Computed values

When hexagonal Zr$_{3}$GeN$_{2}$ (#194) is calculated with r²SCAN+SOC, the electronic density of states near the Fermi level (within about 0.4 eV) is 0.329 states/eV per atom.
When a neutral Cu-on-Tl antisite in CuN$_6$O$_{12}$PbTl$_2$ (Fmmm, #69) (44-atom simulation cell) is calculated with PBEsol (remark: doubtful), the electronic density of states near the Fermi level (within about 0.4 eV) is 0.175 states/eV per atom and the net spin magnetic moment per cell is 1.977 Bohr magnetons.
We ran GAM on a neutral tantalum vacancy defect (v$_{\mathrm{Ta}}$) in triclinic Ta$_{2}$Sn$_{3}$Se$_{10}$ (#2) (periodic cell with 30 atoms) and found that its electronic density of states near the Fermi level (within about 0.4 eV) is 0.300 states/eV per atom.
We ran OFR2 on a substitutional lead impurity at the silver site (Pb$_{\mathrm{Ag}}$) in orthorhombic PtAg (#59) (1 out of 16) and found that its electronic density of states near the Fermi level (within about 0.4 eV) is 0.450 states/eV per atom.
We ran r²SCAN+rVV10 on NbIr (P4/mmm) and found that its electronic density of states near the Fermi level (within about 0.4 eV) is 0.801 states/eV per atom.
We ran PBEsol on rhombohedral LiTi$_{3}$O$_{6}$ (#146) and found that its electronic density of states near the Fermi level (within about 0.4 eV) is 0.448 states/eV per atom, its spin polarization near E$_{F}$ is 26.86 % and its largest atomic spin magnetic moment is 0.286 Bohr magnetons.
When a substitutional copper impurity at the aluminum site (Cu$_{\mathrm{Al}}$) in B2 RuAl (#221) (1 out of 16) is calculated with MS-B86bl, the electronic density of states near the Fermi level (within about 0.4 eV) is 0.794 states/eV per atom.
We ran r2SCAN on Nb substituting for Cu in Ti4Cu2O (Fd-3m) (1 in 8) and found that its electronic density of states near the Fermi level (within about 0.4 eV) is 0.654 states/eV per atom, its spin polarization near E$_{F}$ is -7.66 %, its net spin magnetic moment per cell is 6.795 Bohr magnetons and its largest atomic spin magnetic moment is 0.494 Bohr magnetons.
We ran rVV10 on trigonal TiPt$_{3}$S$_{8}$ (#164) and found that its electronic density of states near the Fermi level (within about 0.4 eV) is 0.213 states/eV per atom.
When CaRhAl11 (P-1) is calculated with optB88-vdW, the electronic density of states near the Fermi level (within about 0.4 eV) is 0.369 states/eV per atom.
When neutral interstitial yttrium (Y$_{\mathrm{i}}$) in trigonal Mg$_{3}$Y$_{3}$PdAuCu (#143) (periodic cell with 27 atoms) is calculated with PBEsol (remark: doubtful: a label or description may not fit the structure that was computed), the electronic density of states near the Fermi level (within about 0.4 eV) is 0.693 states/eV per atom.
When a substitutional rhenium impurity at the niobium site (Re$_{\mathrm{Nb}}$) in A15 Nb$_{3}$Ge (1 out of 24) is calculated with LDA, the electronic density of states near the Fermi level (within about 0.4 eV) is 1.035 states/eV per atom.
We ran HSE06 on Nb2WMo8 (C2/m) and found that its electronic density of states near the Fermi level (within about 0.4 eV) is 0.400 states/eV per atom.
We ran LDA on Ti substituting for Hf in HfNiAl5 (P4/mmm) (1 in 4) and found that its electronic density of states near the Fermi level (within about 0.4 eV) is 0.413 states/eV per atom.
We ran HSE06 on tetragonal YPtCuGa$_{2}$ (#129) and found that its electronic density of states near the Fermi level (within about 0.4 eV) is 0.430 states/eV per atom.
When a neutral nitrogen interstitial (N$_{\mathrm{i}}$) in tetragonal NbRh$_{5}$Si (#123) (periodic cell with 28 atoms) is calculated with r²SCAN+D3(BJ)+SOC, the electronic density of states near the Fermi level (within about 0.4 eV) is 0.640 states/eV per atom.
We ran r2SCAN on a substitutional nickel impurity at the zinc site (Ni$_{\mathrm{Zn}}$) in hexagonal Hf$_{3}$Pd$_{3}$Zn$_{2}$ (#193) (1 out of 8) (remark: doubtful: the average over energy may be far from the value at the Fermi level itself, and can even change the other way) and found that its electronic density of states near the Fermi level (within about 0.4 eV) is 0.640 states/eV per atom.
We ran SCAN+rVV10 on Mo substituting for Rh (4-fold site) in MnRh5Se8 (I-4m2) (1 in 10) (remark: doubtful) and found that its electronic density of states near the Fermi level (within about 0.4 eV) is 0.451 states/eV per atom, its spin polarization near E$_{F}$ is -0.89 %, its net spin magnetic moment per cell is 8.55 Bohr magnetons and its largest atomic spin magnetic moment is 3.970 Bohr magnetons.
We ran r²SCAN+SOC on neutral interstitial barium (Ba$_{\mathrm{i}}$) in orthorhombic ordered BaGa$_{1.5}$Al$_{0.5}$ (#69) (periodic cell with 24 atoms) and found that its electronic density of states near the Fermi level (within about 0.4 eV) is 0.482 states/eV per atom.
We ran r²SCAN+rVV10 on tetragonal AgCu$_{2}$Cl$_{4}$ (#111) and found that its electronic density of states near the Fermi level (within about 0.4 eV) is 0.599 states/eV per atom, its spin polarization near E$_{F}$ is -61.02 % and its largest atomic spin magnetic moment is 0.335 Bohr magnetons.
We ran r2SCAN on a neutral nickel antisite on the gallium site (Ni$_{\mathrm{Ga}}$) in cubic MgRuNiGa (#216) (periodic cell with 32 atoms) and found that its electronic density of states near the Fermi level (within about 0.4 eV) is 0.526 states/eV per atom.
When a neutral hydrogen interstitial (H$_{\mathrm{i}}$) in cubic TiPtCuAl (#216) (periodic cell with 32 atoms) is calculated with r²SCAN+SOC, the electronic density of states near the Fermi level (within about 0.4 eV) is 0.310 states/eV per atom.
We ran HISS on rhombohedral HfWTi$_{2}$C$_{4}$ (#166) and found that its electronic density of states near the Fermi level (within about 0.4 eV) is 0.178 states/eV per atom.
When a neutral copper vacancy defect (v$_{\mathrm{Cu}}$) (next to 8 Au, 2 Cu and 2 Ni) in orthorhombic NiAu$_{4}$Cu$_{3}$ (#47) (periodic cell with 32 atoms) is calculated with HISS, the electronic density of states near the Fermi level (within about 0.4 eV) is 0.246 states/eV per atom.